Task: estimate the ωB97M-V/SMD//B3LYP-D4 result for transition state 1 in the aqueous-phase Zr–O scission of the ZrO₂ model cluster Zr(OH)F₂-OZr(OH)₃ by HF (3 further explicit waters, etchant at 1 mol/L, a path on which the metal first binds the new group; at this point: Zr-F forms and H transfer).
Answer: Zr-O Wiberg bond order (bond to the leaving group) 0.89, intrinsic atomic orbital partial charge on the central zirconium atom 1.83 e, leaving O atom charge (IAO) -0.82 e and Wiberg bond order (WBO) of the forming zirconium–fluorine bond 0.04

Task: estimate the ωB97M-V/SMD//B3LYP-D4 result for the second transition state (TS2) in the mechanism by which H₃PO₄ cleaves the Zr–O bond of ZrF₃-OZr(OH)₃ (a cluster representing ZrO₂) in water (3 further explicit waters, etchant at 1 mol/L, a path on which the metal first binds the new group; at this point: H transfer).
Answer: Zr-O Wiberg bond order (bond to the leaving group) 0.50, intrinsic atomic orbital partial charge on the central zirconium atom 1.87 e and leaving O atom charge (IAO) -0.84 e